Computed values

## Al3PAs2 [P3m1], at 4 GPa
DFT (PBEsol) results
mean atomic volume: 21.1 Å^3/atom